Computed values

AlN (wurtzite), Y content 33.3% of cation sites ((0001) film at -3% biaxial strain, one quasi-random Al32Y16N48 cell, single domain) was studied in r²SCAN+rVV10 (remark: not checked against measurements), where its elastic tensor component C11 equals 258 GPa, its elastic tensor component C12 equals 138 GPa, its elastic tensor component C13 equals 134 GPa, its elastic tensor component C33 equals 281 GPa and its elastic tensor component C44 equals 49 GPa.

w-GaN with 4.17% P on the anion sublattice (stress-free, Ga48P2N46 cell, single domain) was studied in r2SCAN meta-GGA (remark: not checked against measurements), where its elastic tensor component C11 equals 346 GPa, its elastic tensor component C12 equals 126 GPa, its elastic tensor component C13 equals 90 GPa, its elastic tensor component C33 equals 384 GPa and its elastic tensor component C44 equals 94 GPa.

Mg/Ti co-substituted wurtzite Al0.67Sc0.33N with cation-site fractions of 2.08% Mg and 2.08% Ti (stress-free, one quasi-random Al30Sc16TiMgN48 cell, single domain) was studied in DFT (PBEsol) (remark: not checked against measurements), where its elastic tensor component C11 equals 291 GPa, its elastic tensor component C12 equals 149 GPa, its elastic tensor component C13 equals 132 GPa, its elastic tensor component C33 equals 173 GPa and its elastic tensor component C44 equals 97 GPa.

Within r²SCAN+rVV10, AlN (wurtzite), Sc content 25% of cation sites ((0001) film at 0% biaxial strain, one quasi-random Al36Sc12N48 cell, single domain) (remark: not checked against measurements) is found to have an elastic tensor component C11 of 333 GPa, an elastic tensor component C12 of 150 GPa, an elastic tensor component C13 of 130 GPa, an elastic tensor component C33 of 248 GPa and an elastic tensor component C44 of 107 GPa.

Within r²SCAN+rVV10, vacancy-compensated Ga-doped Pca2₁ Hf0.5Zr0.5O2, Ga on 6.25% of cation sites and vacancies on 1.56% of O sites ((001) film at 0% biaxial strain, one quasi-random Hf15Zr15Ga2O63 cell, single domain, axis 1 the long one and 3 along the polarization as counted from fluorite) (remark: not checked against measurements) is found to have an elastic tensor component C11 of 339 GPa, an elastic tensor component C22 of 392 GPa, an elastic tensor component C33 of 397 GPa, an elastic tensor component C23 of 133 GPa, an elastic tensor component C13 of 104 GPa and an elastic tensor component C12 of 135 GPa.

Hf-doped wurtzite AlN with Hf on 18.8% of cation sites and charge-compensating vacancies on 6.25% of cation sites (stress-free, one quasi-random Al36Hf9N48 cell, single domain) was studied in r2SCAN meta-GGA (remark: not checked against measurements), where its elastic tensor component C11 equals 310 GPa, its elastic tensor component C12 equals 130 GPa, its elastic tensor component C13 equals 107 GPa, its elastic tensor component C33 equals 226 GPa and its elastic tensor component C44 equals 95 GPa.

Within r²SCAN+rVV10, the polar Pca2₁ phase of HfO2 with 6.25 cat.% Ti (stress-free, one quasi-random Hf30Ti2O64 cell, single domain, axis 1 the long one and 3 along the polarization as counted from fluorite) (remark: not checked against measurements) is found to have an elastic tensor component C11 of 379 GPa, an elastic tensor component C22 of 410 GPa, an elastic tensor component C33 of 401 GPa, an elastic tensor component C23 of 127 GPa, an elastic tensor component C13 of 103 GPa and an elastic tensor component C12 of 141 GPa.

Within DFT-LDA, GaN (wurtzite), Sc content 50% of cation sites ((0001) film at -3% biaxial strain, one quasi-random Ga24Sc24N48 cell, single domain) (remark: not checked against measurements) is found to have an elastic tensor component C11 of 281 GPa, an elastic tensor component C12 of 165 GPa, an elastic tensor component C13 of 144 GPa, an elastic tensor component C33 of 224 GPa and an elastic tensor component C44 of 61 GPa.

GaN (wurtzite), Sc content 58.3% of cation sites (stress-free, one quasi-random Sc28Ga20N48 cell, single domain) was studied in HSE06 hybrid DFT (remark: not checked against measurements), where its elastic tensor component C11 equals 265 GPa, its elastic tensor component C12 equals 154 GPa, its elastic tensor component C13 equals 132 GPa, its elastic tensor component C33 equals 109 GPa and its elastic tensor component C44 equals 96 GPa.

Within r²SCAN+rVV10, Ga0.75Sc0.25N (wurtzite), Al content 8.33% of cation sites (stress-free, one quasi-random Ga32Sc12Al4N48 cell, single domain) (remark: not checked against measurements) is found to have an elastic tensor component C11 of 305 GPa, an elastic tensor component C12 of 143 GPa, an elastic tensor component C13 of 122 GPa, an elastic tensor component C33 of 267 GPa and an elastic tensor component C44 of 83 GPa.

Within DFT (PBEsol), Sr/Ti co-substituted wurtzite AlN with cation-site fractions of 25% Sr and 25% Ti (stress-free, one quasi-random Al24Sr12Ti12N48 cell, single domain) (remark: not checked against measurements) is found to have an elastic tensor component C11 of 213 GPa, an elastic tensor component C12 of 118 GPa, an elastic tensor component C13 of 95 GPa, an elastic tensor component C33 of 179 GPa and an elastic tensor component C44 of 65 GPa.

Within HSE06 hybrid DFT, Li/Nb co-substituted wurtzite GaN with cation-site fractions of 16.7% Li and 16.7% Nb (stress-free, one quasi-random Ga32Li8Nb8N48 cell, single domain) (remark: not checked against measurements) is found to have an elastic tensor component C11 of 249 GPa, an elastic tensor component C12 of 108 GPa, an elastic tensor component C13 of 80 GPa, an elastic tensor component C33 of 188 GPa and an elastic tensor component C44 of 74 GPa.

polar orthorhombic (Pca21) ZrO2 with Al on 6.25% of the cation sites and compensating vacancies on 1.56% of the O sites ((001) film at +2% biaxial strain, one quasi-random Zr30Al2O63 cell, single domain, axis 1 the long one and 3 along the polarization as counted from fluorite) was studied in DFT (PBEsol) (remark: not checked against measurements), where its elastic tensor component C11 equals 223 GPa, its elastic tensor component C22 equals 334 GPa, its elastic tensor component C33 equals 342 GPa, its elastic tensor component C23 equals 115 GPa, its elastic tensor component C13 equals 78 GPa and its elastic tensor component C12 equals 68 GPa.

Within HSE06 hybrid DFT, polar orthorhombic (Pca21) HfO2 with Fe on 6.25% of the cation sites and compensating vacancies on 1.56% of the O sites (stress-free, one quasi-random Hf30Fe2O63 cell, single domain, axis 1 the long one and 3 along the polarization as counted from fluorite) (remark: not checked against measurements) is found to have an elastic tensor component C11 of 317 GPa, an elastic tensor component C22 of 393 GPa, an elastic tensor component C33 of 396 GPa, an elastic tensor component C23 of 121 GPa, an elastic tensor component C13 of 82 GPa and an elastic tensor component C12 of 114 GPa.

Within DFT (PBEsol), AlN (wurtzite), In content 8.33% of cation sites ((0001) film at -3% biaxial strain, one quasi-random Al44In4N48 cell, single domain) (remark: not checked against measurements) is found to have an elastic tensor component C11 of 408 GPa, an elastic tensor component C12 of 174 GPa, an elastic tensor component C13 of 112 GPa, an elastic tensor component C33 of 426 GPa and an elastic tensor component C44 of 90 GPa.

Within DFT-LDA, wurtzite Al0.75Sc0.25N with Y on 16.7% of the cation sites ((0001) film at -2% biaxial strain, one quasi-random Al28Sc12Y8N48 cell, single domain) (remark: not checked against measurements) is found to have an elastic tensor component C11 of 268 GPa, an elastic tensor component C12 of 157 GPa, an elastic tensor component C13 of 138 GPa, an elastic tensor component C33 of 212 GPa and an elastic tensor component C44 of 73 GPa.